Calculated properties

| Crystal | Space group | Case | Functional | Remark | Effective mass of electrons [mₑ] |
|---|---|---|---|---|---|
| HgSnSe | P3m1 | - | rSCAN | doubtful: the gap is so narrow that the bands may be inverted | 0.23 |
| Ba2YInAg2S2Se4 | C2/m | - | DFT-HSE06 | - | 0.24 |
| Sc₂In₂Al₂GaN₇ | Cm | - | BEEF-vdW | doubtful | 1.08 |
| Cs2CuAs | Cmcm | - | DFT-PBEsol | - | 0.40 |
| BeAg₂Cl₄ | I-42m | - | M06-SX | doubtful: it relaxed to a cell whose proportions differ from the given one's by over 8% | 0.39 |
| La₄Hf₃O₁₂ | R-3 | - | DFT-PBEsol | - | 1.47 |
| Li₂RaSiS₄ | I-42m | - | DFT-PBEsol | - | 0.44 |
| Hf₂ZrS₂Se₄ | C2/m | two-dimensional (2D) nanosheet, layer count 2 | HSE06+D3 | doubtful | 0.38 |
| ThOHCl | R-3m | two-dimensional (2D) nanosheet, 1-layer-thick film | r2SCAN+D3(BJ) | - | 3.15 |
| Zr₄SeS₇ | R3m | - | GFN1-xTB (tight binding) | - | 1.96 |
| Hf₃ZrNi₄Ga₂BiSb | C2 | - | SG4 | doubtful | 0.52 |
| WMoSSe₃ | P2₁/m | two-dimensional (2D) nanosheet, layer count 4 | r2SCAN+D3(BJ)-ATM | - | 1.20 |